{"formula": "2H-WSe2", "sg": "P63/mmc", "case": "tungsten-site rhenium, 2H stacking, cell parameters taken from experiment, defect charge +1", "xc": "r²SCAN", "remark": "such values missed their lab check, which had only other elements", "Se 3d binding-energy shift from the defect-free crystal in the initial-state approximation (average of 6 atoms 2.5 Å from the defect center) [eV]": 0.62, "W 4f binding-energy shift from the defect-free crystal in the initial-state approximation (average of 6 atoms 3.3 Å from the defect center) [eV]": 0.46, "Se 3d binding-energy shift from the defect-free crystal in the initial-state approximation (average of 3 atoms 4.1 Å from the defect center) [eV]": 0.36}